First-principles data

LiSbO3 (Pnna) was studied in DFT (r2SCAN), where its centroid of the Li-projected phonon DOS equals 340 cm-1, its centroid of the Sb-projected phonon DOS equals 241 cm-1 and its centroid of the O-projected phonon DOS equals 471 cm-1. Within DFT (r2SCAN), orthorhombic La2O2S3Sn (Pnma) is found to have a s11(0 K) of 8.42 1/TPa, a s22(0 K) of 12.3 1/TPa, a s33(0 K) of 9.66 1/TPa, a s12(0 K) of -3.28 1/TPa, a s13(0 K) of -0.92 1/TPa and a s23(0 K) of -3.53 1/TPa.